Within HSE12, the (11-20) surface of Ag4CuIn (P3m1) (8.8 Å film) (remark: doubtful) is found to have a DOS near E_F (about ±0.2 eV) of 0.336 states/eV per atom. The (110) surface of AuAl8 (I4/mmm) (12.0 Å film) was studied in GAM (remark: doubtful), where its DOS near E_F (about ±0.2 eV) equals 0.358 states/eV per atom.